Computed values

Q: What does HSE06 on r²SCAN geometries give for a Ga atom (bonded to 4 O at 1.84 to 1.91 Å) in amorphous InGaZnO4 (cooled at 270 K/ps) (defect-free, quenched sample 2) (remark: such values missed their lab check; a learned potential made the glass; the sign means little, as η is near 1)?
A: The gallium-71 quadrupolar coupling C_Q is -18.0 MHz.